{"formula": "bare (110) surface of RuAl", "case": "ordered monolayer of the thiol C8H18S (R-SH → RS* + ½ H2, R = octyl), 1-molecule cell, 3.99 molecules/nm²", "xc": "BEEF-vdW on rev-vdW-DF2 geometries", "remark": "this kind of calculation missed its lab check; r2SCAN+rVV10's magnetism here may be an artefact; such changes were mostly too negative", "overlayer-induced change in work function ΔW [eV]": -1.11}
{"formula": "bare AlN(10-10)", "case": "ordered monolayer of the amine C12H27N (R-NH2 → RNH2*, R = dodecyl), 2.59 molecules per nm², 2 per cell", "xc": "BEEF-vdW on rev-vdW-DF2 geometries", "remark": "this kind of calculation missed its lab check; such changes were mostly too negative; protons moved, so the layer isn't quite the equation's product", "ΔΦ (vacuum level shift, no band bending) [eV]": -0.85}